Crystal  System  Theory  Remark  Result
gaseous GaCl2(NMe2)  name: dichloro(dimethylamido)gallium  r2SCAN-D4//ωB97X-D3(BJ)  not checked against measurements  adiabatic ionisation potential (AIP) 8.15 eV; AEA 1.32 eV; first VDE of the corresponding monoanion 2.28 eV
gaseous RhOCl2  name: dichlorooxorhodium  ωB97M-V//ωB97X-D3(BJ)  not checked against measurements; a ground state's spin is unsure  adiabatic ionisation potential (AIP) 10.63 eV
gaseous Co(CO)(NO)  name: carbonyl(nitrosyl)cobalt  B2GP-PLYP-D3(BJ)//ωB97X-D3(BJ)  not checked against measurements  adiabatic ionisation potential (AIP) 7.19 eV; EA_vert 0.76 eV; AEA 1.33 eV
gaseous SnMe2(OCH2CF3)  name: dimethyl(2,2,2-trifluoroethoxo)tin  ωB97M-V//ωB97X-D3(BJ)  not checked against measurements  adiabatic ionisation potential (AIP) 6.52 eV
gaseous B(CF3)3  name: tris(trifluoromethyl)borane  r2SCAN-D4//ωB97X-D3(BJ)  not checked against measurements; the ion is at best metastable  IE_ad (rearranged cation structure) 9.83 eV
gaseous ZrF(OH)  name: fluoro(hydroxo)zirconium  B2GP-PLYP-D3(BJ)//ωB97X-D3(BJ)  not checked against measurements; a ground state's spin is unsure  adiabatic ionisation potential (AIP) 6.66 eV; EA_vert 0.73 eV; AEA 0.83 eV
gaseous SF3  name: sulfur trifluoride  r2SCAN-D4//ωB97X-D3(BJ)  -  adiabatic ionisation potential (AIP) 8.51 eV
gaseous ZrO2  name: zirconium dioxide  PBE0-D3(BJ)//ωB97X-D3(BJ)  -  adiabatic ionisation potential (AIP) 8.93 eV
gaseous H5B3N3 (SMILES [B]1NBNBN1)  -  ωB97M-V//ωB97X-D3(BJ)  not checked against measurements  adiabatic ionisation potential (AIP) 6.55 eV
gaseous B(SMe)2  name: bis(methanethiolato)boron  ωB97M-V//ωB97X-D3(BJ)  not checked against measurements  adiabatic ionisation potential (AIP) 6.26 eV
gaseous CoCl2(NMe3)  name: dichloro(trimethylamine)cobalt  B2GP-PLYP-D3(BJ)//ωB97X-D3(BJ)  not checked against measurements; a ground state's spin is unsure  ionization energy (adiabatic, cation in loosely held pieces) 8.87 eV
gaseous PH2(CF3)  name: (trifluoromethyl)phosphine  r2SCAN-D4//ωB97X-D3(BJ)  not checked against measurements  adiabatic ionisation potential (AIP) 10.00 eV